Task: estimate the r2SCAN+rVV10 result for a surface O atom (bonded to 2 Hf, and to C of the adsorbate; 0.7 Å below the adsorbate-free surface's top heavy atom) beside intact adsorbed Mo(CO)6 on hydroxylated m-HfO2(-111) slab with 2.3 singly coordinated and 2.3 bridge-bonded OH groups per nm² of surface (coverage 0.76 per nm²) (remark: a bond of the surface opens).
Answer: minimum bond distance r_min(O–Hf) 2.11 Å, longest O–Hf bond length 2.29 Å and O–C bond length to the adsorbate 1.32 Å